Relaxed structures from a DFT study of these cases:
- N on O's site with added H near the interface of amorphous Al2O3 on β-Ga2O3(-201)
- N on O's site near the interface of amorphous Al2O3 on β-Ga2O3(-201)

They can include metastable forms and reference structures, such as a clean host or a free molecule. Learned potentials proposed many of the starting structures, and made any amorphous part.

A periodic cell (Al48Ga60HNO161, charge +3, net moment 1 μB), relaxed in HSE06:
271
Lattice="10.5862 0 0 0.3246 10.5813 0 0 0 25.3893" pbc="T T T"
Al 0.469 9.942 0.007
Ga 5.978 8.68 0.101
Ga 3.68 6.655 0.179
Ga 9.89 2.26 0.331
Ga 7.845 0.134 0.414
Ga 1.697 4.234 0.413
O 3.378 4.855 0.825
O 5.448 6.94 0.774
O 0.999 2.676 1.091
O 0.402 5.513 1.073
O 7.599 9.08 1.057
O 4.776 9.936 1.118
O 9.605 0.462 1.186
O 3.901 1.901 1.238
O 6.231 3.998 1.155
O 8.398 6.109 1.165
O 6.667 1.403 1.301
O 2.624 7.668 1.287
O 10.487 8.484 1.327
O 1.862 10.418 1.315
O 8.858 3.353 1.465
Ga 6.465 5.869 1.964
Ga 4.347 3.753 2.059
Ga 3.225 9.261 2.123
Ga 2.098 1.59 2.204
Ga 1.048 7.163 2.211
Ga 8.708 8.012 2.158
Ga 5.091 0.777 2.389
Ga 7.285 2.884 2.461
Ga 9.394 4.934 2.464
Ga 10.857 10.091 2.609
O 4.961 5.295 3.111
O 7.148 7.323 3.132
O 2.792 3.192 3.171
O 3.347 0.38 3.299
O 9.902 6.705 3.261
O 5.532 2.507 3.353
O 7.692 4.596 3.385
O 4.283 8.182 3.419
O 1.499 8.814 3.396
O 0.657 1.052 3.484
O 2.072 6.035 3.453
O 9.269 9.444 3.484
O 10.54 3.948 3.594
O 6.443 10.255 3.568
O 8.32 1.788 3.67
Ga 3.797 6.48 3.904
Ga 6.003 8.498 3.912
Ga 1.687 4.347 4.041
Ga 7.8 0.109 4.122
Ga 10.045 2.263 4.067
Ga 3.231 0.501 5.128
Ga 9.778 6.867 5.108
Ga 5.404 2.634 5.181
Ga 7.598 4.727 5.206
Ga 1.42 8.925 5.211
O 4.924 0.959 5.787
O 9.283 5.21 5.762
O 0.841 7.291 5.792
O 5.891 8.611 5.837
O 3.089 9.425 5.766
O 7.07 3.063 5.879
O 1.531 4.477 5.933
O 3.681 6.587 5.857
O 7.644 0.308 6.034
O 2.136 1.692 5.989
O 9.963 2.378 5.95
O 4.264 3.816 5.966
O 6.452 5.913 5.965
O 8.64 8.035 5.992
O 10.841 10.126 5.997
Ga 6.222 10.244 6.742
Ga 0.597 1.101 6.949
Ga 8.309 2.061 6.888
Ga 4.871 5.377 6.916
Ga 1.938 6.208 6.921
Ga 4.086 8.298 6.924
Ga 9.259 9.582 6.914
Ga 2.717 3.242 6.973
Ga 10.374 4.153 6.952
Ga 7.087 7.412 6.955
O 9.358 0.748 7.914
O 4.768 9.865 7.95
O 0.956 2.886 7.993
O 8.826 3.562 8.007
O 3.134 5.001 7.994
O 0.407 5.652 8.026
O 5.294 7.124 7.962
O 2.539 7.746 7.966
O 7.447 9.29 7.97
O 1.587 0.043 8.24
O 3.815 2.15 8.2
O 5.926 4.369 8.223
O 8.125 6.414 8.247
O 10.232 8.57 8.358
Ga 3.302 0.473 8.778
Ga 7.64 4.734 8.797
Ga 9.825 6.791 8.821
Ga 1.448 8.938 8.797
O 6.929 1.845 8.865
Ga 5.265 2.871 8.962
H 9.539 9.189 9.437
Ga 9.248 0.903 9.738
Ga 0.745 3.09 9.845
Ga 5.121 7.238 9.829
Ga 7.182 9.386 9.81
Ga 2.931 5.177 9.855
N 7.575 1.779 10.035
O 9.06 9.705 10.207
O 0.252 1.39 10.388
O 2.451 3.489 10.396
O 4.635 5.577 10.426
O 6.822 7.691 10.374
O 3.078 0.638 10.628
O 3.962 8.436 10.599
O 1.222 9.089 10.646
O 6.072 10.566 10.613
O 10.163 4.269 10.656
O 7.468 4.845 10.671
O 1.797 6.37 10.667
O 9.657 7.006 10.683
O 5.174 2.849 10.776
Ga 1.324 0.283 11.615
Ga 6.317 1.547 11.717
Ga 3.439 2.461 11.731
Ga 0.267 5.795 11.703
Ga 7.838 6.711 11.695
Ga 2.451 7.878 11.69
Ga 4.558 9.973 11.661
Ga 5.62 4.572 11.774
Ga 10.116 8.69 11.791
Ga 8.651 3.906 11.873
O 1.896 1.825 12.61
O 8.468 8.255 12.608
O 10.632 10.329 12.556
O 7.523 0.453 12.676
O 4.664 1.187 12.742
O 9.646 2.569 12.715
O 6.936 3.297 12.722
O 4.062 3.994 12.721
O 6.297 6.106 12.672
O 2.828 9.613 12.678
O 9.088 5.512 12.813
O 0.674 7.54 12.842
O 5.654 8.914 12.812
O 1.256 4.685 12.857
O 3.446 6.848 12.955
Ga 9.167 0.918 13.36
Ga 0.745 3.012 13.387
Ga 7.311 9.411 13.424
Ga 2.904 5.182 13.519
Ga 5.133 7.292 13.502
Al 2.756 9.736 14.469
Al 4.624 1.214 14.572
Al 6.871 3.389 14.582
Al 9.118 5.545 14.667
Al 0.556 7.652 14.692
O 6.276 1.753 14.939
O 4.416 10.147 14.922
O 8.548 3.899 15.012
O 1.25 0.263 15.118
O 10.761 5.982 15.137
O 9.041 0.981 15.164
O 0.671 2.902 15.19
O 5.653 4.55 15.209
O 2.153 8.248 15.202
O 7.231 9.533 15.243
O 2.844 5.065 15.307
O 7.977 6.716 15.323
O 5.313 7.391 15.325
O 3.481 2.326 15.365
O 9.949 8.773 15.408
Al 1.801 1.719 16.012
Al 6.409 6.096 15.951
Al 7.255 0.708 16.137
Al 4.028 3.906 16.136
Al 9.614 2.764 16.218
Al 5.526 9.078 16.187
Al 10.464 10.374 16.183
Al 1.349 5.18 16.503
Al 8.427 8.319 16.46
O 5.583 0.178 17.015
O 7.916 2.332 16.971
Al 2.315 8.341 17.034
O 0.067 1.397 17.108
O 10.467 4.181 17.183
O 8.674 10.244 17.243
O 1.458 6.811 17.35
O 6.722 8.115 17.341
O 3.929 9.079 17.267
O 6.921 5.262 17.397
O 1.004 9.5 17.445
O 2.559 1.051 17.54
O 2.637 4.196 17.46
O 5.076 3.531 17.666
O 9.278 7.201 17.709
Al 4.055 0.171 17.923
Al 6.956 3.413 18.086
Al 1.033 0.459 18.297
Al 8.201 5.936 18.38
Al 0.293 7.408 18.708
Al 3.806 4.123 18.751
Al 7.77 0.503 18.869
Al 10.2 4.091 18.924
O 8.449 4.239 18.968
O 6.623 1.901 19.138
Al 6.607 8.254 19.131
O 10.669 5.737 19.556
O 2.103 7.916 19.591
O 4.362 0.444 19.661
O 4.164 5.569 19.674
O 7.465 6.791 19.729
O 4.909 8.337 19.718
O 7.532 9.607 19.729
O 0.451 2.854 19.847
O 9.133 0.668 19.905
O 10.296 8.579 19.926
O 1.153 0.172 19.956
O 3.479 2.928 20.002
Al 3.593 7.179 20.133
Al 5.214 2.06 20.273
Al 1.927 3.051 20.811
Al 1.23 9.103 20.836
Al 4.406 9.713 20.793
Al 10.518 1.261 20.915
Al 9.058 9.579 20.883
O 5.805 3.712 20.954
Al 5.023 5.294 21.34
Al 0.314 5.804 21.306
Al 7.978 6.476 21.403
O 1.652 4.642 21.657
O 9.234 5.219 21.846
O 4.08 6.855 21.812
O 2.906 9.414 21.756
O 1.554 1.813 21.95
O 8.652 8.007 21.921
O 10.597 10.223 21.929
O 5.416 1.465 21.967
O 0.911 7.302 21.99
O 6.399 6.23 22.082
O 5.521 9.317 22.096
O 9.486 2.19 22.248
O 8.143 10.508 22.345
Al 5.605 3.127 22.744
Al 6.156 0.055 22.75
O 4.286 4.394 22.759
Al 5.479 7.636 22.819
Al 8.888 3.72 22.899
Al 2.644 4.749 23.147
Al 9.262 0.629 23.212
O 7.189 3.687 23.48
Al 3.105 9.397 23.542
Al 1.733 1.71 23.666
Al 0.981 7.361 23.719
Al 8.627 8.296 23.658
O 6.921 7.968 23.985
O 3.049 0.52 24.098
O 2.054 3.399 24.139
O 2.19 6.113 24.214
O 9.869 7.04 24.24
O 4.265 8.145 24.193
O 1.53 8.938 24.263
O 0.237 1.023 24.366
O 5.27 2.412 24.403
O 9.735 4.122 24.431
O 9.413 9.722 24.42
O 6.194 10.494 24.511
O 8.256 1.671 24.702
Al 4.485 0.971 25.121
Al 6.822 2.871 25.113
Al 9.591 5.653 25.284

A periodic cell (Al48Ga60HNO161, charge +2), relaxed in HSE06:
271
Lattice="10.5862 0 0 0.3246 10.5813 0 0 0 25.3893" pbc="T T T"
Al 0.467 9.946 0.019
Ga 5.973 8.688 0.105
Ga 3.676 6.661 0.191
Ga 9.887 2.264 0.341
Ga 7.844 0.142 0.424
Ga 1.694 4.24 0.423
O 3.378 4.859 0.823
O 5.446 6.946 0.77
O 7.599 9.084 1.049
O 0.997 2.68 1.089
O 0.4 5.518 1.074
O 4.771 9.948 1.121
O 9.603 0.47 1.186
O 3.898 1.91 1.247
O 6.226 4.006 1.163
O 8.393 6.111 1.17
O 6.662 1.416 1.295
O 2.617 7.681 1.285
O 10.485 8.493 1.327
O 1.857 10.43 1.322
O 8.846 3.363 1.457
Ga 6.461 5.877 1.972
Ga 4.343 3.761 2.07
Ga 3.217 9.272 2.137
Ga 2.09 1.603 2.222
Ga 1.044 7.175 2.223
Ga 8.704 8.025 2.17
Ga 5.086 0.787 2.404
Ga 7.284 2.888 2.475
Ga 9.387 4.938 2.477
Ga 10.851 10.108 2.623
O 4.955 5.306 3.111
O 7.138 7.335 3.127
O 2.783 3.207 3.171
O 3.341 0.391 3.31
O 9.898 6.711 3.262
O 5.529 2.514 3.36
O 7.689 4.598 3.396
O 2.075 6.034 3.44
O 4.283 8.185 3.413
O 1.496 8.826 3.396
O 0.643 1.075 3.488
O 9.258 9.46 3.472
O 10.534 3.945 3.597
O 6.45 10.262 3.563
O 8.32 1.785 3.668
Ga 3.793 6.487 3.919
Ga 5.999 8.511 3.924
Ga 10.03 2.27 4.118
Ga 1.677 4.356 4.059
Ga 7.8 0.113 4.164
Ga 3.23 0.508 5.149
Ga 9.776 6.873 5.119
Ga 5.407 2.635 5.196
Ga 7.6 4.723 5.225
Ga 1.412 8.934 5.22
O 4.928 0.958 5.792
O 9.285 5.213 5.765
O 0.861 7.277 5.756
O 5.884 8.626 5.838
O 3.089 9.424 5.758
O 7.072 3.06 5.887
O 1.524 4.48 5.942
O 3.683 6.589 5.855
O 2.124 1.705 5.989
O 9.926 2.394 5.991
O 4.262 3.821 5.966
O 6.454 5.92 5.968
O 8.63 8.056 5.954
O 10.829 10.151 5.956
O 7.637 0.308 6.057
Ga 6.237 10.251 6.779
Ga 4.867 5.385 6.92
Ga 1.919 6.219 6.945
Ga 7.088 7.441 6.943
Ga 4.084 8.304 6.93
Ga 0.577 1.107 6.954
Ga 8.256 2.054 6.992
Ga 2.713 3.25 6.986
Ga 10.358 4.16 6.984
Ga 9.283 9.564 6.958
O 9.388 0.727 7.92
O 4.76 9.868 7.942
O 0.948 2.891 8.009
O 8.801 3.605 8.039
O 3.128 5.003 7.992
O 0.389 5.664 8.033
O 5.292 7.123 7.961
O 2.55 7.752 7.966
O 7.454 9.257 7.97
O 1.595 0.054 8.225
O 3.825 2.157 8.195
O 5.923 4.378 8.228
O 8.129 6.464 8.232
O 10.311 8.534 8.225
O 6.931 1.729 8.705
Ga 3.303 0.481 8.77
Ga 7.618 4.816 8.787
Ga 9.828 6.865 8.814
Ga 1.431 8.951 8.778
Ga 5.346 2.805 8.903
Ga 9.273 0.698 9.755
Ga 5.127 7.234 9.828
Ga 7.287 9.344 9.836
H 8.076 2.758 9.898
Ga 0.736 3.048 9.866
Ga 2.946 5.147 9.857
N 7.68 1.822 9.951
O 0.241 1.351 10.404
O 2.452 3.463 10.397
O 4.647 5.567 10.425
O 6.825 7.661 10.39
O 9.009 9.698 10.387
O 3.099 0.634 10.621
O 3.97 8.424 10.603
O 1.243 9.091 10.632
O 6.103 10.526 10.597
O 5.231 2.816 10.732
O 10.172 4.235 10.694
O 7.487 4.836 10.674
O 1.815 6.35 10.661
O 9.654 6.973 10.681
Ga 1.331 0.268 11.621
Ga 6.365 1.482 11.629
Ga 4.584 9.956 11.639
Ga 3.472 2.428 11.7
Ga 5.65 4.548 11.745
Ga 0.283 5.8 11.694
Ga 7.846 6.706 11.71
Ga 2.443 7.875 11.68
Ga 10.07 8.719 11.694
Ga 8.68 3.919 11.934
O 1.925 1.811 12.612
O 10.668 10.297 12.599
O 7.515 0.466 12.728
O 4.695 1.177 12.717
O 9.668 2.558 12.747
O 6.968 3.295 12.714
O 4.088 3.971 12.693
O 6.306 6.08 12.682
O 8.487 8.213 12.662
O 2.851 9.609 12.67
O 9.104 5.515 12.841
O 0.673 7.545 12.799
O 5.664 8.905 12.819
O 1.268 4.681 12.86
O 3.452 6.841 12.95
Ga 9.189 0.894 13.357
Ga 0.775 3 13.383
Ga 7.327 9.395 13.419
Ga 2.93 5.163 13.494
Ga 5.141 7.278 13.489
Al 4.642 1.217 14.539
Al 2.773 9.741 14.452
Al 6.882 3.385 14.562
Al 0.553 7.667 14.634
Al 9.135 5.545 14.684
O 4.431 10.155 14.922
O 6.283 1.76 14.956
O 8.555 3.897 15.027
O 1.271 0.259 15.128
O 0.192 6 15.136
O 9.057 0.982 15.17
O 0.693 2.9 15.193
O 5.667 4.544 15.208
O 2.153 8.251 15.176
O 7.241 9.529 15.246
O 2.863 5.057 15.289
O 7.992 6.712 15.343
O 5.325 7.387 15.319
O 3.5 2.322 15.357
O 9.962 8.774 15.406
Al 6.418 6.092 15.947
Al 1.824 1.719 16.009
Al 7.272 0.702 16.13
Al 4.044 3.902 16.125
Al 9.629 2.753 16.214
Al 5.542 9.077 16.177
Al 10.479 10.373 16.179
Al 1.366 5.187 16.486
Al 8.44 8.32 16.456
O 5.604 0.165 17.031
O 7.937 2.317 16.993
Al 2.322 8.34 16.995
O 0.083 1.393 17.112
O 10.48 4.186 17.177
O 8.688 10.237 17.244
O 6.731 8.111 17.343
O 3.934 9.074 17.256
O 2.65 4.198 17.449
O 6.923 5.263 17.402
O 1.486 6.81 17.356
O 1.018 9.492 17.447
O 2.576 1.051 17.542
O 5.085 3.53 17.666
O 9.293 7.204 17.713
Al 4.068 0.163 17.919
Al 6.966 3.414 18.084
Al 1.05 0.453 18.293
Al 8.204 5.946 18.377
Al 3.812 4.125 18.744
Al 0.312 7.418 18.708
Al 7.775 0.513 18.857
Al 10.211 4.102 18.916
O 8.46 4.25 18.966
O 6.625 1.909 19.146
Al 6.611 8.263 19.127
O 10.682 5.744 19.558
O 2.099 7.914 19.616
O 4.364 0.447 19.662
O 4.168 5.57 19.674
O 7.468 6.8 19.73
O 4.91 8.342 19.716
O 7.535 9.617 19.725
O 0.454 2.866 19.85
O 9.131 0.677 19.906
O 10.298 8.586 19.928
O 1.153 0.178 19.956
O 3.481 2.936 20.002
Al 3.597 7.181 20.131
Al 5.216 2.065 20.276
Al 1.929 3.06 20.814
Al 1.229 9.109 20.842
Al 4.406 9.717 20.794
Al 10.518 1.27 20.913
Al 9.058 9.59 20.881
O 5.806 3.716 20.963
Al 5.024 5.298 21.343
Al 0.316 5.811 21.308
Al 7.98 6.485 21.403
O 1.656 4.65 21.662
O 9.234 5.227 21.846
O 4.084 6.86 21.811
O 2.907 9.425 21.762
O 8.65 8.018 21.924
O 10.597 10.233 21.928
O 5.412 1.47 21.971
O 1.556 1.822 21.953
O 0.904 7.309 22
O 6.401 6.237 22.083
O 5.527 9.321 22.091
O 9.486 2.199 22.25
O 8.142 10.52 22.345
Al 6.155 0.061 22.753
Al 5.604 3.131 22.754
O 4.285 4.401 22.763
Al 5.479 7.643 22.821
Al 8.886 3.727 22.904
Al 9.261 0.637 23.217
Al 2.643 4.756 23.155
O 7.188 3.691 23.489
Al 3.102 9.407 23.549
Al 1.731 1.718 23.671
Al 0.977 7.367 23.729
Al 8.626 8.301 23.664
O 6.918 7.974 23.986
O 3.046 0.529 24.104
O 2.052 3.407 24.143
O 2.191 6.123 24.216
O 9.864 7.043 24.246
O 4.264 8.156 24.191
O 1.527 8.946 24.267
O 0.235 1.028 24.368
O 5.269 2.416 24.409
O 9.735 4.132 24.43
O 9.414 9.728 24.419
O 6.186 10.498 24.51
O 8.255 1.673 24.702
Al 4.482 0.975 25.134
Al 6.82 2.873 25.128
Al 9.586 5.656 25.294

A periodic cell (Al48Ga60HNO161, charge +1, net moment 1 μB), relaxed in HSE06:
271
Lattice="10.5862 0 0 0.3246 10.5813 0 0 0 25.3893" pbc="T T T"
Al 0.458 9.941 0.026
Ga 5.965 8.69 0.114
Ga 3.67 6.663 0.209
Ga 9.873 2.259 0.35
Ga 7.831 0.149 0.422
Ga 1.681 4.242 0.432
O 3.367 4.861 0.821
O 5.44 6.949 0.775
O 7.597 9.085 1.033
O 0.981 2.679 1.083
O 0.391 5.52 1.073
O 4.757 9.957 1.107
O 9.59 0.472 1.178
O 3.878 1.913 1.24
O 6.206 4.018 1.158
O 8.386 6.137 1.168
O 6.648 1.435 1.267
O 2.61 7.69 1.292
O 10.481 8.495 1.32
O 1.842 10.432 1.323
O 8.82 3.385 1.428
Ga 6.449 5.892 2.003
Ga 4.333 3.766 2.075
Ga 2.07 1.608 2.23
Ga 1.034 7.188 2.238
Ga 8.685 8.031 2.181
Ga 3.21 9.28 2.154
Ga 5.063 0.797 2.407
Ga 7.265 2.904 2.471
Ga 9.377 4.949 2.473
Ga 10.839 10.114 2.627
O 4.935 5.315 3.115
O 7.111 7.367 3.146
O 2.758 3.216 3.163
O 3.313 0.394 3.302
O 5.501 2.529 3.333
O 9.889 6.715 3.267
O 7.665 4.639 3.362
O 2.065 6.036 3.437
O 4.279 8.194 3.423
O 1.482 8.832 3.405
O 9.247 9.459 3.45
O 0.615 1.086 3.485
O 6.441 10.266 3.519
O 8.311 1.779 3.615
O 10.512 3.942 3.588
Ga 3.78 6.498 3.939
Ga 5.981 8.541 3.999
Ga 7.784 0.11 4.144
Ga 9.999 2.274 4.142
Ga 1.655 4.361 4.066
Ga 9.763 6.867 5.131
Ga 3.204 0.518 5.153
Ga 5.377 2.649 5.182
Ga 7.562 4.767 5.2
Ga 1.397 8.938 5.236
O 4.896 0.969 5.739
O 7.065 3.09 5.766
O 9.257 5.205 5.758
O 0.852 7.273 5.752
O 3.071 9.434 5.758
O 1.493 4.48 5.941
O 3.673 6.6 5.857
O 5.87 8.71 5.894
O 7.686 0.263 5.996
O 2.071 1.706 5.981
O 9.865 2.393 6.004
O 4.23 3.83 5.96
O 6.425 5.955 5.966
O 8.621 8.047 5.953
O 10.812 10.151 5.965
Ga 4.848 5.388 6.925
Ga 7.055 7.502 6.943
Ga 4.109 8.35 6.929
Ga 0.517 1.116 6.962
Ga 8.111 2.019 6.983
Ga 2.674 3.252 6.973
Ga 10.288 4.136 7
Ga 1.901 6.223 6.953
Ga 9.254 9.573 6.953
Ga 6.262 10.484 6.975
O 9.351 0.739 7.959
O 6.565 1.464 8.036
O 0.897 2.899 8.011
O 3.101 5.019 7.986
O 0.346 5.654 8.02
O 5.281 7.131 7.97
O 2.545 7.764 7.955
O 7.465 9.243 7.989
O 4.722 9.895 7.981
O 8.698 3.565 8.053
O 1.544 0.053 8.228
O 3.707 2.192 8.224
O 5.878 4.341 8.225
O 8.091 6.462 8.228
O 10.291 8.524 8.222
Ga 3.24 0.499 8.766
Ga 5.379 2.664 8.772
Ga 7.554 4.822 8.78
Ga 9.791 6.859 8.802
Ga 1.41 8.939 8.772
H 8.007 2.664 9.714
Ga 9.348 0.706 9.796
Ga 2.977 5.145 9.846
Ga 5.158 7.254 9.827
Ga 7.342 9.357 9.846
Ga 0.768 3.041 9.868
O 0.349 1.329 10.411
N 8 1.927 10.421
O 2.471 3.474 10.412
O 4.666 5.588 10.422
O 6.848 7.681 10.412
O 9.06 9.7 10.408
O 3.141 0.632 10.634
O 4.008 8.434 10.621
O 1.269 9.076 10.638
O 6.194 10.559 10.629
O 5.305 2.778 10.652
O 10.192 4.215 10.691
O 7.485 4.856 10.677
O 1.839 6.338 10.667
O 9.667 6.958 10.679
Ga 1.378 0.26 11.647
Ga 4.644 9.967 11.626
Ga 6.425 1.52 11.694
Ga 3.519 2.415 11.66
Ga 5.683 4.542 11.693
Ga 0.296 5.78 11.684
Ga 7.868 6.684 11.709
Ga 2.471 7.868 11.67
Ga 10.1 8.707 11.7
Ga 8.685 3.857 11.881
O 1.981 1.81 12.633
O 10.703 10.287 12.615
O 4.733 1.187 12.724
O 6.967 3.301 12.739
O 4.127 3.961 12.654
O 6.321 6.071 12.684
O 8.518 8.188 12.677
O 2.882 9.604 12.678
O 7.529 0.45 12.812
O 9.697 2.554 12.78
O 9.115 5.467 12.827
O 0.689 7.531 12.801
O 5.685 8.907 12.835
O 1.29 4.675 12.862
O 3.468 6.835 12.953
Ga 9.219 0.883 13.366
Ga 0.812 2.992 13.384
Ga 7.357 9.367 13.431
Ga 2.965 5.144 13.469
Ga 5.161 7.27 13.478
Al 4.66 1.218 14.539
Al 2.795 9.734 14.453
Al 6.889 3.389 14.568
Al 0.567 7.655 14.628
Al 9.145 5.526 14.663
O 4.45 10.157 14.935
O 6.294 1.764 14.984
O 1.293 0.249 15.139
O 8.559 3.887 15.053
O 0.199 5.99 15.134
O 9.082 0.982 15.187
O 0.716 2.896 15.2
O 5.672 4.544 15.218
O 2.167 8.244 15.175
O 2.877 5.042 15.271
O 8.009 6.698 15.341
O 5.34 7.384 15.315
O 7.262 9.509 15.263
O 3.518 2.317 15.365
O 9.982 8.767 15.41
Al 6.431 6.091 15.947
Al 1.844 1.713 16.012
Al 7.295 0.691 16.131
Al 4.058 3.902 16.122
Al 9.645 2.74 16.216
Al 5.56 9.068 16.176
Al 10.497 10.364 16.186
Al 1.375 5.177 16.471
Al 8.455 8.312 16.453
O 5.628 0.148 17.049
O 7.959 2.294 17.025
Al 2.335 8.33 16.989
O 0.104 1.385 17.12
O 10.495 4.178 17.18
O 8.708 10.223 17.247
O 6.742 8.092 17.346
O 3.947 9.063 17.257
O 2.665 4.201 17.443
O 6.931 5.258 17.405
O 1.499 6.801 17.354
O 2.595 1.043 17.547
O 1.034 9.481 17.454
O 5.096 3.526 17.673
O 9.304 7.2 17.716
Al 4.085 0.152 17.92
Al 6.976 3.409 18.09
Al 1.069 0.445 18.296
Al 8.21 5.947 18.378
Al 3.819 4.124 18.743
Al 0.324 7.418 18.708
Al 7.783 0.52 18.848
Al 10.22 4.103 18.916
O 8.469 4.252 18.97
Al 6.619 8.264 19.127
O 6.629 1.911 19.157
O 10.693 5.744 19.56
O 2.102 7.911 19.62
O 4.367 0.445 19.665
O 4.171 5.57 19.675
O 7.475 6.801 19.731
O 4.915 8.343 19.715
O 7.541 9.621 19.72
O 9.136 0.68 19.904
O 0.46 2.869 19.854
O 10.301 8.585 19.929
O 1.159 0.177 19.961
O 3.481 2.938 20.003
Al 3.601 7.181 20.13
Al 5.216 2.066 20.279
Al 1.932 3.064 20.821
Al 1.229 9.108 20.849
Al 4.408 9.716 20.798
Al 10.52 1.272 20.915
Al 9.059 9.597 20.882
O 5.804 3.718 20.967
Al 5.024 5.299 21.348
Al 0.316 5.813 21.311
Al 7.98 6.491 21.407
O 1.656 4.654 21.667
O 9.232 5.231 21.841
O 4.086 6.862 21.809
O 2.909 9.424 21.765
O 8.646 8.024 21.927
O 10.597 10.236 21.927
O 5.407 1.471 21.972
O 1.558 1.824 21.957
O 0.902 7.312 22.002
O 6.401 6.239 22.083
O 5.533 9.32 22.087
O 9.486 2.204 22.246
O 8.141 10.532 22.336
Al 6.155 0.065 22.753
Al 5.6 3.131 22.76
O 4.28 4.403 22.764
Al 5.478 7.646 22.827
Al 8.881 3.73 22.907
Al 9.258 0.643 23.221
Al 2.64 4.758 23.166
O 7.183 3.692 23.491
Al 3.098 9.409 23.555
Al 1.726 1.72 23.679
Al 0.972 7.369 23.733
Al 8.621 8.301 23.671
O 6.913 7.973 23.988
O 3.043 0.531 24.101
O 2.047 3.409 24.148
O 2.188 6.129 24.215
O 9.859 7.045 24.242
O 4.261 8.159 24.189
O 1.522 8.949 24.266
O 0.23 1.028 24.365
O 5.261 2.415 24.406
O 9.735 4.149 24.419
O 9.411 9.729 24.412
O 6.183 10.498 24.505
O 8.254 1.673 24.688
Al 4.478 0.972 25.141
Al 6.809 2.873 25.141
Al 9.576 5.663 25.297
